Computed values

compound; symmetry; method; remark; mixing energy relative to Al2SnI6 and Al2SnBr6 in the R3 structure [meV/atom]
Al2Br5ISn; P1; DFT (r2SCAN); doubtful: it includes the strain energy of another functional's geometry; -0.996